First-principles data

When a single In adatom on the Zn(0001) surface is calculated with RPBE (remark: the same calculation in r2SCAN+rVV10 missed its lab check on metal adatoms), the ΔE_ads from the free atom (negative = exothermic) is -1.343 eV. We ran RPBE on Rh2Si in Pnma (Co2Si-type structure, axes b < a < c, in tension along [001], other stresses relaxed) and found that its true axial stress σt under 1% tensile strain is 1.45 GPa, its true axial stress σt under 2.5% tensile strain is 3.44 GPa, its true axial stress σt under 5% tensile strain is 6.30 GPa, its true axial stress σt under 7.5% tensile strain is 8.35 GPa, its true axial stress σt under 10% tensile strain is 9.36 GPa and its true axial stress σt under 12.5% tensile strain is 9.51 GPa. We ran r2SCAN ΔSCF on HSE06 geometries on a C atom (bonded to 4 Si at 1.79 to 1.86 Å; 2.5 Å from the defect's centre; 1.6 Å into the 4H-SiC from the interface at the Si face (0001) of 4H-SiC) at a C dangling bond (backed by three Si, a C adatom over a second-layer C) with N in place of the C (charge -1; spin moment 1 μB; 0.3 Å into the amorphous SiO2 from the interface at the Si face (0001) of 4H-SiC) in a stack of SiO2 on the polar faces of 4H-SiC (remark: atoms' shifts narrowly missed their lab check; one small model of the interface; the mean of any spin-split line; its carriers may lie in a trap of the stack's own; atoms move off their sites) and found that its C 1s CLS vs. the same atom with the defect absent is 0.09 eV. We ran r2SCAN on HSE06 geometries on Ca on Al's site next to Ga on Al's site in alpha-Al2O3 in R-3c (charge 0, spin 1/2, about C1 symmetry, nucleus: Al with 6 O at 1.84 to 1.95 Å, 1.95 Å from the atom with the most spin) (remark: the isotropic part lacks core polarization) and found that its ²⁷Al Fermi contact coupling A_iso is -11.4 MHz and its ²⁷Al anisotropic hyperfine constant b (A∥ = a + 2b) is 1.83 MHz. We ran r2SCAN with half a core hole on an O atom (neighbours Ga at 1.78 Å (which has 4 O), Zn at 1.88 Å (4 O), Zn at 1.97 Å (4 O)) in amorphous 2:1:3 indium-gallium-zinc oxide (no defects, quench #7, broadening = 1 eV, energy calibrated to expt. ZnO peak) (remark: such values missed their lab check; a learned potential made the glass) and found that its O K-edge XANES onset energy at σ = 0.25 Mb is 532.13 eV, its center of gravity of the O K-edge absorption from 528 to 548 eV is 539.15 eV, its O K-edge NEXAFS peak position (1st of 2) is 534.9 eV and its photon energy of O K-edge absorption peak 2 of 2 is 538.5 eV. We ran HSE06 at r2SCAN's lattice on the (N(O)–N(O)) defect complex in α-quartz germanium oxide in P3₁21, trigonal (charge +1, C1 symmetry, local vibrational mode: the 2nd highest of 5, in a phonon gap) (remark: its lab check passed, but had no case like this) and found that its vibrational frequency in the harmonic approximation is 828 cm⁻¹. We ran B2GP-PLYP-D3(BJ)//ωB97X-D3(BJ) on the gas-phase ion-pair formation e⁻ + MnCp(CO)2(NCMe) → Mn(CO)2(NCMe)⁺ (rearranged) + Cp⁻ + e⁻ (NCMe: acetonitrile) (remark: not checked against measurements; spin-contaminated) and found that its reaction threshold energy from thermochemistry at 0 K is 8.82 eV. We ran r2SCAN meta-GGA on an O atom (bonded to 2 In and 1 Ga at 1.79 to 2.15 Å) in amorphous In-Ga-O with In:Ga = 1:2 (pristine, quenched model 8) (remark: such values missed their lab check; a learned potential made the glass) and found that its ¹⁷O quadrupole coupling C_Q (eQV_zz/h) is 4.79 MHz and its electric-field-gradient (EFG) asymmetry η is 0.54. We ran transition-state theory on HSE06-D3(BJ)//r2SCAN+rVV10 on the reaction O-InMe2* + O3 → O-InMe(OOOMe)* (oxidant's insertion; following O-H* + InMe3 → O-InMe2* + CH4; the grafted In is bonded to one O and one OH of the surface) on OH-covered bixbyite In₂O₃(111), bridging OH site density 3.4 per nm² (cell cross-section 1.78 nm² parallel to the surface) (remark: not checked against measurements; a barrierless path may exist; one determinant describes ozone poorly; the saddle may be that of another motion; the surface has already gained unpaired spins) and found that its log10 of the rate constant in s⁻¹ from the adsorbed state at 100 °C is 10.7, its log10 of the rate constant in s⁻¹ from the adsorbed state at 200 °C is 11.1, its log10 of the rate constant in s⁻¹ from the adsorbed state at 300 °C is 11.4 and its log10 of the rate constant in s⁻¹ from the adsorbed state at 400 °C is 11.5. We ran rev-vdW-DF2 on a 6-layer stack of BN in Ab Ca Bc Ca Ab Bc stacking (sites lettered from the bottom, anions in capitals) (remark: not checked against measurements) and found that its calculated energy gap is 4.07 eV. When Zr on Si's site near Si on Co's site in cubic cobalt disilicide in Fm3̄m, cubic is calculated with RPBE + defect scattering theory (remark: not checked against measurements), the residual resistivity per atomic percent in the dilute limit is 18.5 μΩ cm per at.%. We ran RPBE//r2SCAN+rVV10 on the reaction N-SiH(NH2)(NMe2)* + NH3 → N-SiH(NH2)2* + HNMe2 (co-reactant's ligand exchange; following N-H* + SiH(NMe2)3 → N-SiH(NMe2)2* + HNMe2 and then N-SiH(NMe2)2* + NH3 → N-SiH(NH2)(NMe2)* + HNMe2; the grafted Si is bonded to one NH of the surface) on β-Si₃N₄(0001) terminated with 6.0 NH₂ and 6.0 NH groups per nm² (calculated in a cell of 1.50 square nanometers) (remark: r2SCAN+rVV10 missed its lab check on barriers) and found that its ΔE‡ relative to the adsorbed reactants is 1.69 eV, its barrier height measured from the separated reactants is 1.62 eV and its reverse barrier from the adsorbed products is 1.61 eV. When Nb(Al) in tetragonal copper dialuminide in I4/mcm, tetragonal is calculated with PBEsol on r2SCAN geometries (remark: not checked against measurements), the defect formation energy of dissolved Nb, chemical potentials fixed by bulk Nb and bulk Al is 0.32 eV. We ran DFT (PBEsol) on the band of the Si-O stretch of OH bonded to Si (mixed with the motion of the slab's own bonds; one mode per cell) at the reacting site before the step O-H* + SiMe3(NMe2) → O-SiMe3* + HNMe2 on α-cristobalite SiO2(101) with 2.4 OSiMe3 and 2.4 OH per nm² (1.6 nm² cell) (remark: such values missed their lab check in r2SCAN+rVV10; one of several forms of this termination) and found that its vibrational frequency in the harmonic approximation is 937 cm⁻¹. When NiSi in Pnma (MnP-type structure, axes b < a < c, in uniaxial strain normal to (010), lateral lattice held) is calculated with r2SCAN meta-GGA (remark: not checked against measurements; not well converged with the k-mesh, so an early peak may not be real; in r2SCAN an instability sets in before the peak), the uniaxial-strain ideal strength σ_ideal at the first Cauchy stress maximum is 37.0 GPa, the engineering strain at the peak of the tensile stress–strain curve is 33.8 % and the ideal strength normalized by the longitudinal modulus is 0.153. We ran ωB97M-V//ωB97X-D3(BJ) on gaseous PtO(acac)2 (acac: acetylacetonate) and found that its singlet–triplet splitting E(T) − E(S) is 7.4 kJ mol⁻¹.